bare Ru(0001) surface, reaction SiH2(NEt2)2 → SiH(NEt2)2* + H* (SiH2(NEt2)2 = bis(diethylamino)silane) at a full inhibitor layer of (dimethylamino)trimethylsilane (bound by SiMe3(NMe2) → SiC5H14N* + ½ H2; 1.9 per nm²), less one molecule per cell,, 1.57 nm² cell, gas at 10 Pa
functional: transition-state theory on rev-vdW-DF2//r2SCAN+rVV10
remark: not checked against measurements; the inhibitors move aside, over an unknown barrier; with estimated vibrations
activation energy of the reaction from the adsorbed state, from the local Arrhenius slope at 250 °C: 0.03 eV
log k (base 10, k in s⁻¹) for the surface reaction from the adsorbed state at 250 °C: 12.8
log10 of the backward rate constant (s⁻¹) at 250 °C: 11.7
log10 of the reactive sticking coefficient at 250 °C: 0.0

clean (100)-oriented TiN surface, reaction Mo(NtBu)2(NMe2)2 → Mo(NtBu)2(NMe2)* + NMe2* (Mo(NtBu)2(NMe2)2 = bis(tert-butylimido)bis(dimethylamido)molybdenum) at a full inhibitor layer of butanal (bound by butanal → C4H7O* + ½ H2; 5.6 per nm²), 1.78 nm² cell, gas at 10 Pa
functional: transition-state theory on rev-vdW-DF2//r2SCAN+rVV10
remark: not checked against measurements; from a constrained structure, not a true saddle; its electronic state is in doubt; the inhibitors move aside, over an unknown barrier; with estimated vibrations
activation energy of the reaction from the adsorbed state, from the local Arrhenius slope at 250 °C: 4.81 eV
log k (base 10, k in s⁻¹) for the surface reaction from the adsorbed state at 250 °C: -37.8

a-Al2O3 with a surface OH coverage of 7.2 per nm², reaction O-H* + PCl3 → O-PCl2* + HCl, 1.11 nm² cell, gas at 10 Pa
functional: transition-state theory on HSE06-D3(BJ)//r2SCAN+rVV10
remark: r2SCAN+rVV10 missed its lab check on sticking probabilities; a lower path may exist; includes a surface proton's move; one patch of a glass that a learned potential made; other bonds change too; the slab has a lower form
activation energy of the reaction from the adsorbed state, from the local Arrhenius slope at 250 °C: 0.86 eV
log k (base 10, k in s⁻¹) for the surface reaction from the adsorbed state at 250 °C: 3.7

bare Cu(111) surface, reaction HfCp(NMe2)3 → C11H22HfN3* + H* (by C-H scission; HfCp(NMe2)3 = (cyclopentadienyl)tris(dimethylamido)hafnium) at a full inhibitor layer of methanethiol (bound by MeSH → CH3S* + ½ H2; 6.1 per nm²), 1.48 nm² cell, gas at 10 Pa
functional: transition-state theory on r2SCAN+rVV10
remark: not checked against measurements; the inhibitors move aside, over an unknown barrier; with estimated vibrations
activation energy of the reaction from the adsorbed state, from the local Arrhenius slope at 250 °C: 2.03 eV
log₁₀ of the Arrhenius prefactor for the surface reaction starting from the adsorbed state, in s⁻¹, at 250 °C: 12.7
log k (base 10, k in s⁻¹) for the surface reaction from the adsorbed state at 250 °C: -6.8
log10 of the reactive sticking coefficient at 250 °C: -19.8

amorphous Si3N4 with 4.3 NH2 and 4.3 NH per 100 Å² of surface, reaction N-H* + Hf(OiPr)4 → N-Hf(OiPr)3* + iPrOH (Hf(OiPr)4 = tetraisopropoxohafnium) at a full inhibitor layer of acetylacetone (enol) (bound by Hacac + NH2* → C5H7O2* + NH3; 3.4 per nm²), less one molecule per cell,, 1.16 nm² cell, gas at 10 Pa
functional: transition-state theory on r2SCAN+rVV10
remark: not checked against measurements; crowded by its periodic images; from a constrained structure, not a true saddle; its edge-sharing tetrahedra may be unusually reactive; one patch of a glass that a learned potential made; the slab has a lower form; with estimated vibrations
activation energy of the reaction from the adsorbed state, from the local Arrhenius slope at 250 °C: 2.71 eV
log₁₀ of the Arrhenius prefactor for the surface reaction starting from the adsorbed state, in s⁻¹, at 250 °C: 13.1
log k (base 10, k in s⁻¹) for the surface reaction from the adsorbed state at 250 °C: -13.1

a-SiO2 with a surface OH coverage of 4.1 per nm², reaction O-H* + MoOCl4 → O-MoOCl3* + HCl at a full inhibitor layer of (dimethylamino)trimethylsilane (bound by SiMe3(NMe2) + H* → SiC3H9* + C2H7N; 2.8 per nm²), 1.45 nm² cell, gas at 10 Pa
functional: transition-state theory on rev-vdW-DF2//r2SCAN+rVV10
remark: not checked against measurements; one patch of a glass that a learned potential made; the slab has a lower form; with estimated vibrations
activation energy of the reaction from the adsorbed state, from the local Arrhenius slope at 400 °C: 2.24 eV
log k (base 10, k in s⁻¹) for the surface reaction from the adsorbed state at 400 °C: -5.0
log10 of the backward rate constant (s⁻¹) at 400 °C: 3.5
log10 of the reactive sticking coefficient at 400 °C: -19.3

bare W(110) surface, reaction Hf(OtBu)4 → C16H35HfO4* + H* (by C-H scission; Hf(OtBu)4 = tetrakis(tert-butoxo)hafnium) at a full inhibitor layer of acetylacetone (enol) (bound by Hacac → C5H7O2* + ½ H2; 2.7 per nm²), less one molecule per cell,, 1.48 nm² cell, gas at 10 Pa
functional: transition-state theory on r2SCAN+rVV10
remark: not checked against measurements; with estimated vibrations
activation energy of the reaction from the adsorbed state, from the local Arrhenius slope at 250 °C: 0.37 eV
log₁₀ of the Arrhenius prefactor for the surface reaction starting from the adsorbed state, in s⁻¹, at 250 °C: 9.7
log k (base 10, k in s⁻¹) for the surface reaction from the adsorbed state at 250 °C: 6.1
log10 of the backward rate constant (s⁻¹) at 250 °C: 6.0
log10 of the reactive sticking coefficient at 250 °C: -5.4

bare a-HfO2, reaction Hf(NEtMe)4 → Hf(NEtMe)3* + NEtMe* (Hf(NEtMe)4 = tetrakis(ethylmethylamido)hafnium), 1.19 nm² cell, gas at 10 Pa
functional: transition-state theory on r2SCAN+rVV10
remark: this method missed its lab check on sticking probabilities; crowded by its periodic images; one patch of a glass that a learned potential made; the adsorbed molecule has a nearly broken bond
activation energy of the reaction from the adsorbed state, from the local Arrhenius slope at 250 °C: 0.39 eV
log₁₀ of the Arrhenius prefactor for the surface reaction starting from the adsorbed state, in s⁻¹, at 250 °C: 12.1
log k (base 10, k in s⁻¹) for the surface reaction from the adsorbed state at 250 °C: 8.4

bare Mo(110), reaction C6H5* + H2 → C6H6 + H* at a full inhibitor layer of benzenethiol (bound by PhSH → C6H5* + S* + ½ H2; 2.0 per nm²), 1.54 nm² cell, gas at 10 Pa
functional: transition-state theory on optB88-vdW//r2SCAN+rVV10
remark: r2SCAN+rVV10 missed its lab check on layers' densities and losses; a lower path may exist; the saddle may be that of another motion
activation energy of the reaction from the adsorbed state, from the local Arrhenius slope at 250 °C: 0.30 eV
log k (base 10, k in s⁻¹) for the surface reaction from the adsorbed state at 250 °C: 8.2
log10 of the backward rate constant (s⁻¹) at 250 °C: -3.6
log10 of the reactive sticking coefficient at 250 °C: -4.5